First-principles data

According to r2SCAN, from the Fermi surface, Cd1 In1 (I41md, no. 109) has an average plasma frequency of 7.40 eV.
At the r2SCAN, from the Fermi surface level, Hf2CO (P4/mmm) shows an average plasma frequency of 7.13 eV.
At the r2SCAN+rVV10, from the Fermi surface level, Sr6Ge5N2 (Pmmn) shows an average plasma frequency of 1.89 eV.
At the r2SCAN, from the Fermi surface level, TaP (P-6m2) shows an average plasma frequency of 2.16 eV.
According to r2SCAN, from the Fermi surface, O10 Sr4 Ta3 (I4/mmm, no. 139) has an average plasma frequency of 3.73 eV.
According to r2SCAN, from the Fermi surface, As1 In1 Pd5 (P4/mmm, no. 123) has an average plasma frequency of 3.28 eV.
According to r2SCAN+rVV10, from the Fermi surface, CaIn3N4 (P-43m) has an average plasma frequency of 0.98 eV.
At the r2SCAN+rVV10, from the Fermi surface level, antimony tetroxide (Pbcn, no. 60) shows an average plasma frequency of 2.76 eV.